Q: What does rev-vdW-DF2 give for an ordered monolayer of the alcohol C10H5F17O (R-OH → RO* + H*, R = 1H,1H,2H,2H-perfluorodecyl, H* on a surface anion) on bare monoclinic ZrO2(001) substrate (3.73 molecules per nm², 1 per cell)?
A: The number of tail bonds in the gauche conformation is 0 per cell, the mean number of surface anchoring bonds is 2 per molecule and the average O(molecule)–Zr(surface) bond distance is 2.20 Å.

Q: What does rev-vdW-DF2 give for an ordered monolayer of the phosphonic acid C10H6F17O3P (R-PO(OH)2 → RPO3H* + ½ H2, R = 1H,1H,2H,2H-perfluorodecyl) on bare Al(111) (2.42 molecules per nm², 1 per cell)?
A: The number of tail bonds in the gauche conformation is 0 per cell, the mean number of surface anchoring bonds is 2 per molecule and the average O(molecule)–Al(surface) bond distance is 1.93 Å.

Q: What does rev-vdW-DF2 give for an ordered monolayer of the amine C10H6F17N (R-NH2 → RNH2*, R = 1H,1H,2H,2H-perfluorodecyl) on Re(0001) (clean surface) (3.05 molecules per nm², 1 per cell)?
A: The number of tail bonds in the gauche conformation is 1 per cell, the mean number of surface anchoring bonds is 1 per molecule and the N–Re adsorption bond length (N of the molecule, Re of the surface) is 2.34 Å.

Task: estimate the rev-vdW-DF2 result for an ordered monolayer of the carboxylic acid C11H5F17O2 (R-COOH → RCOO* + H*, R = 1H,1H,2H,2H-perfluorodecyl, H* on a surface anion) on uncovered β-Ga2O3 (010) surface (1.46 molecules per nm², 1 per cell).
Answer: number of tail bonds in the gauche conformation 0 per cell, mean number of surface anchoring bonds 2 per molecule and average O(molecule)–Ga(surface) bond distance 1.94 Å

Q: What does rev-vdW-DF2 give for an ordered monolayer of the thiol C4H10S (R-SH → RS* + ½ H2, R = butyl) on clean (100) facet of TiC (5.36 molecules per nm², 1 per cell)?
A: The number of tail bonds in the gauche conformation is 0 per cell, the mean number of surface anchoring bonds is 3 per molecule, the S–C adsorption bond length (S of the molecule, C of the surface) is 1.83 Å and the average S(molecule)–Ti(surface) bond distance is 2.54 Å.

Task: estimate the rev-vdW-DF2 result for an ordered monolayer of the carboxylic acid C19H38O2 (R-COOH → RCOO* + H*, R = octadecyl, H* on a surface anion) on adsorbate-free rutile-type TiO2(110) (3.49 molecules per nm², 2 per cell) (remark: sensitive to the slab's thickness).
Answer: number of tail bonds in the gauche conformation 0 per cell, mean number of surface anchoring bonds 1.5 per molecule and average O(molecule)–Ti(surface) bond distance 2.04 Å

Task: estimate the rev-vdW-DF2 result for an ordered monolayer of the carboxylic acid C9H18O2 (R-COOH → RCOO* + ½ H2, R = octyl) on Ti(0001) (clean surface) (4.49 molecules per nm², 1 per cell) (remark: r2SCAN+rVV10's magnetism here may be an artefact; a carboxylate has bent over, and binds through its carbon too; without spin, though the layer may be magnetic).
Answer: number of tail bonds in the gauche conformation 0 per cell, mean number of surface anchoring bonds 9 per molecule, average O(molecule)–Ti(surface) bond distance 2.13 Å and average C(molecule)–Ti(surface) bond distance 2.39 Å

Q: What does rev-vdW-DF2 give for an ordered monolayer of the phosphonic acid C11H26NO3P (R-PO(OH)2 → RPO3H* + ½ H2, R = 11-aminoundecyl) on bare W(110) (4.72 molecules per nm², 1 per cell)?
A: The number of tail bonds in the gauche conformation is 0 per cell, the mean number of surface anchoring bonds is 3 per molecule and the average O(molecule)–W(surface) bond distance is 2.27 Å.

Q: What does rev-vdW-DF2 give for an ordered monolayer of the silanetriol C12H28O3Si (O-H* + R-Si(OH)3 → O-Si(OH)2R* + H2O, R = dodecyl) on hydroxylated rutile SnO2(110), with 4.7 terminal OH and 4.7 bridging OH per nm² (4.66 molecules per nm², 2 per cell) (remark: sensitive to the slab's thickness; the silanes aren't cross-linked; includes a rearrangement of the surface)?
A: The number of tail bonds in the gauche conformation is 0 per cell, the mean number of surface anchoring bonds is 1 per molecule and the average Si(molecule)–O(surface) bond distance is 1.71 Å.

Q: What does rev-vdW-DF2 give for an ordered monolayer of the sulfonic acid C8H18O3S (R-SO3H → RSO3* + H*, R = octyl, H* on a surface anion) on bare tetragonal SrTiO3(001), TiO2-ended (2.2 molecules per nm², 2 per cell)?
A: The number of tail bonds in the gauche conformation is 1 per cell, the mean number of surface anchoring bonds is 2 per molecule and the average O(molecule)–Ti(surface) bond distance is 2.07 Å.

Q: What does rev-vdW-DF2 give for an ordered monolayer of the phosphonic acid C11H25O3P (R-PO(OH)2 → RPO3H* + ½ H2, R = undecyl) on bare NiAl(110) (3.46 molecules per nm², 2 per cell)?
A: The number of tail bonds in the gauche conformation is 0 per cell, the mean number of surface anchoring bonds is 2 per molecule and the average O(molecule)–Al(surface) bond distance is 1.90 Å.

Task: estimate the rev-vdW-DF2 result for an ordered monolayer of the phosphonic acid C4H11O3P (R-PO(OH)2 → RPO3H* + ½ H2, R = butyl) on uncovered β-Mo2N (001) surface (3.69 molecules per nm², 2 per cell) (remark: r2SCAN+rVV10's magnetism here may be an artefact; protons moved, so the layer isn't quite the equation's product).
Answer: number of tail bonds in the gauche conformation 0 per cell, mean number of surface anchoring bonds 3 per molecule and average O(molecule)–Mo(surface) bond distance 2.17 Å